BeAl [P-6m2, no. 187], at 8 GPa by rev-vdW-DF2 => volume 11.9 Å³ per atom